Simulation summary

When cyclo[C(CH)CCCHCH(O)]* + O* → cyclo[C(CH)CCCCH(O)]* + OH* on Ir(100) is calculated with rev-vdW-DF2, the stretched C-H bond length in the TS geometry (bond breaking) is 1.37 angstrom, the TS H···O distance (bond formation) is 1.29 angstrom, the ν‡ (magnitude of the imaginary frequency, fixed slab) is 1550 cm⁻¹, the transition-state net Bader charge of the adsorbate is -1.80 e and the change in forward activation energy on including zero-point energy is -0.13 eV.

We ran rev-vdW-DF2 on the decomposition of chemisorbed or physisorbed C$_2$H$_4$ to surface-bound CH$_2$CH and H on Al/Ru-terminated RuAl(110) and found that its stretched C-H bond length in the TS geometry (bond breaking) is 1.58 angstrom, its ν‡ (magnitude of the imaginary frequency, fixed slab) is 766 cm⁻¹, its transition-state net Bader charge of the adsorbate is -0.60 e and its change in forward activation energy on including zero-point energy is -0.13 eV.

We ran rev-vdW-DF2 on the surface step Mo(acac)3* → Mo(CH$_3$C(O)CC(CH$_3$)O)(acac)2* + H* on a slab of Mo(110) carrying 4.6 preadsorbed CH$_3$ per nm² (1.75 nm² cell, acac: acetylacetonate) and found that its stretched C-H bond length in the TS geometry (bond breaking) is 1.45 angstrom, its ν‡ (magnitude of the imaginary frequency, fixed slab) is 890 cm⁻¹, its transition-state net Bader charge of the adsorbate is -2.78 e and its change in forward activation energy on including zero-point energy is -0.13 eV.

We ran rev-vdW-DF2 on the decomposition of chemisorbed or physisorbed CH$_3$NHCH$_2$ to surface-bound CH$_3$NHCH and H on Co/Si-terminated CoSi$_2$(110) (remark: the barrier may be too low, as DFT didn't follow the whole path) and found that its stretched C-H bond length in the TS geometry (bond breaking) is 1.68 angstrom, its ν‡ (magnitude of the imaginary frequency, fixed slab) is 766 cm⁻¹, its transition-state net Bader charge of the adsorbate is -1.06 e and its change in forward activation energy on including zero-point energy is -0.18 eV.

When the reaction cyclo[C(CH2CH3)CH2CH2CHCH]* → EtCpH* + H* on Al-terminated NiAl(100) (EtCpH: 1-ethylcyclopentadiene) is calculated with rev-vdW-DF2 (remark: the barrier may be too low, as DFT didn't follow the whole path), the stretched C-H bond length in the TS geometry (bond breaking) is 1.92 angstrom, the ν‡ (magnitude of the imaginary frequency, fixed slab) is 370 cm⁻¹, the transition-state net Bader charge of the adsorbate is -2.16 e and the change in forward activation energy on including zero-point energy is -0.14 eV.

When CH$_3$CH$_2$CH$_2$N(CH$_3$)CH$_3$(ads) → CH$_3$CHCH$_2$N(CH$_3$)CH$_3$(ads) + H(ads) on Al/Cu-terminated θ-CuAl$_2$(101) is calculated with rev-vdW-DF2, the stretched C-H bond length in the TS geometry (bond breaking) is 1.61 angstrom, the ν‡ (magnitude of the imaginary frequency, fixed slab) is 889 cm⁻¹, the transition-state net Bader charge of the adsorbate is -0.59 e and the change in forward activation energy on including zero-point energy is -0.18 eV.

We ran rev-vdW-DF2 on the reaction CH2CHCO* + O* → CHCHCO* + OH* on Ni(111) and found that its stretched C-H bond length in the TS geometry (bond breaking) is 1.44 angstrom, its TS H···O distance (bond formation) is 1.28 angstrom, its ν‡ (magnitude of the imaginary frequency, fixed slab) is 1569 cm⁻¹, its transition-state net Bader charge of the adsorbate is -1.39 e and its change in forward activation energy on including zero-point energy is -0.14 eV.

We ran rev-vdW-DF2 on the reaction CH3CHCH* → CH2CHCH* + H* on Al-terminated Ni2Al3(10-11) and found that its stretched C-H bond length in the TS geometry (bond breaking) is 1.69 angstrom, its ν‡ (magnitude of the imaginary frequency, fixed slab) is 988 cm⁻¹, its transition-state net Bader charge of the adsorbate is -2.66 e and its change in forward activation energy on including zero-point energy is -0.19 eV.

We ran rev-vdW-DF2 on surface decomposition of CH$_3$NH$_2$* to CH$_2$NH$_2$* + H* on the Si termination of Mo$_5$Si$_3$(110) and found that its stretched C-H bond length in the TS geometry (bond breaking) is 1.58 angstrom, its ν‡ (magnitude of the imaginary frequency, fixed slab) is 959 cm⁻¹, its transition-state net Bader charge of the adsorbate is -0.27 e and its change in forward activation energy on including zero-point energy is -0.15 eV.

We ran rev-vdW-DF2 on the reaction Co(iPr-dad)2* → Co(CH3CH(CH3)NCHCNCH(CH3)CH3)(iPr-dad)* + H* on Co/Si-terminated CoSi(100) precovered with 10.2 H per nm² (1.56 nm² cell, iPr-dad: 1,4-diisopropyl-1,4-diazabutadiene) and found that its stretched C-H bond length in the TS geometry (bond breaking) is 1.73 angstrom, its ν‡ (magnitude of the imaginary frequency, fixed slab) is 602 cm⁻¹, its transition-state net Bader charge of the adsorbate is 0.15 e and its change in forward activation energy on including zero-point energy is -0.17 eV.

When the reaction Ni(EtCp)2* → Ni(cyclo[C(CHCH3)CHCHCHCH])(EtCp)* + H* on Ni/Si-terminated NiSi(111) precovered with 3.9 I per nm² (surface cell area 1.54 nm²) is calculated with rev-vdW-DF2 (remark: the layer rearranges into a higher form than its reference, and a lower one may exist), the stretched C-H bond length in the TS geometry (bond breaking) is 1.69 angstrom, the ν‡ (magnitude of the imaginary frequency, fixed slab) is 582 cm⁻¹, the transition-state net Bader charge of the adsorbate is -0.66 e and the change in forward activation energy on including zero-point energy is -0.16 eV.